{"compound": "Sn4Si3", "space_group": "R3m", "system": "biaxially strained by -1% in the (0001) plane", "method": "r2SCAN", "density of states within about 0.4 eV of the Fermi level [states/eV per atom]": 0.113, "energy relative to the unstrained cell [meV/atom]": 2.278, "mean in-plane stress, positive in tension [GPa]": -1.295}
{"compound": "Co2PtNi", "space_group": "Pmmm", "method": "r2SCAN", "density of states within about 0.2 eV of the Fermi level [states/eV per atom]": 0.791, "mean Fermi velocity [10⁵ m/s]": 3.437, "spin polarisation near the Fermi level [%]": -63.01, "shear modulus (Hill average) [GPa]": 94.95, "Young's modulus (Hill average) [GPa]": 249.7, "largest spin moment on one atom [μB]": 2.089}
{"compound": "Hf4O4TeS3", "space_group": "I4mm", "method": "LDA", "mean electron mass [electron masses]": 0.37}
{"compound": "Ni3PdPt4Pb4", "space_group": "I4mm", "system": "biaxially strained by +3% in the (100) plane", "method": "BLYP", "calculated band gap [eV]": 0.00}